Simulation summary

r2SCAN+rVV10 predicts that Rb2TlP7 [Cc, monoclinic] has a formation energy of -0.34 eV per atom. DFT-r2SCAN predicts that InCl [Cmcm, orthorhombic] has a bulk modulus of 15 GPa. DFT-r2SCAN gives CaGaAl3ON4 [R3m, rhombohedral] a magnetic moment of 0.00 μB per atom. r2SCAN+U gives Fe2Al2As2O9 [Pbam, orthorhombic] a formation energy of -2.15 eV per atom. DFT-PBEsol predicts that Os4AlSi3 [Im-3m, cubic] has a bulk modulus of 299 GPa. DFT-HSE06 predicts that 4H-ZnS [P63mc] (temperature: 300) has a lattice thermal conductivity in its best direction at 300 K by the Boltzmann equation in HSE06 of 31.09 W/(m K), a mean lattice thermal conductivity with one isotope of each element at 300 K by the Boltzmann equation in HSE06 of 33.05 W/(m K), a share of the heat-carrying phonons' scattering that is by four-phonon collisions at 300 K by the Boltzmann equation in HSE06 of 16.4 %, a free path beyond which half of the heat is carried at 300 K by the Boltzmann equation in HSE06 of 349.9 nm, a lattice thermal conductivity along a at 300 K by the Boltzmann equation in HSE06 of 31.09 W/(m K) and a lattice thermal conductivity along b at 300 K by the Boltzmann equation in HSE06 of 31.09 W/(m K). When ZnS (wurtzite, P63mc) is measured, the thermal conductivity is 27 W/(m K) (in the basal plane). DFT-PBEsol gives Sc7ZrO4 [R3m, rhombohedral] a density of 4.28 g/cm³, an energy above competing phases of 73 meV/atom and a states at Fermi level of 0.31 per eV per atom. phonons at Γ and the response to a field (r2SCAN+rVV10) predicts that In4Te2S [Pnnm, orthorhombic] (temperature: 300, bands: hse06, carriers: electrons, doping: 19) has a static permittivity, as AMSET was given it of 30.3 and a polar phonon's effective energy of 13 meV. a fit to the RPA's screening (on r2SCAN's bands) gives Be2BAsSeS [P3m1, trigonal] an inverse range of the screening of 1.31 Å⁻¹. DFT-r2SCAN gives KTaS2 [P63/mmc] an electronic permittivity by r2SCAN of 10.24. r2SCAN+U gives Ag2Ni3Mn3FePd(AsO4)2(PO4)4 [C2, monoclinic] (temperature: 300) a share of the heat-carrying phonons' scattering that is by four-phonon collisions at 300 K by the Boltzmann equation in r2SCAN+U of 15.2 % and a free path beyond which half of the heat is carried at 300 K by the Boltzmann equation in r2SCAN+U of 8.0 nm. Boltzmann equation in PET-MAD, on a structure that the potential relaxed and DFT didn't predicts that Zn3BeSe4 [P-43m, cubic] (temperature: 300) has a share of the lattice thermal conductivity that is tunnelling between modes at 300 K by the Boltzmann equation in a learned potential of 1.03 %, a share of the heat-carrying phonons' scattering that is by four-phonon collisions at 300 K by the Boltzmann equation in a learned potential of 13.3 %, a free path beyond which half of the heat is carried at 300 K by the Boltzmann equation in a learned potential of 142.8 nm, a lattice thermal conductivity along a at 300 K by the Boltzmann equation in a learned potential of 17.95 W/(m K), a lattice thermal conductivity along b at 300 K by the Boltzmann equation in a learned potential of 17.95 W/(m K) and a lattice thermal conductivity along c at 300 K by the Boltzmann equation in a learned potential of 17.95 W/(m K).